Calculated properties

amorphous InGaZnO4 of low density (5.53 g/cm³), Ga atom (bonded to 4 O at 1.80 to 1.90 Å) (the lower in coupling of 2 such), defect-free, quenched sample 1 / LAK on r²SCAN geometries (remark: such values missed their lab check; a learned potential made the glass) / ⁷¹Ga C_Q: -22.6 MHz